Calculated properties

When Mg2HgZnS4 (space group #121) is calculated with r2SCAN+rVV10, the largest principal value of the r2SCAN BTE lattice thermal conductivity tensor at 300 K is 4.03 W/m·K and the phonon thermal conductivity at 50 nm grain size normalized to the bulk value (r2SCAN with dispersion, 300 K) is 54.7 %.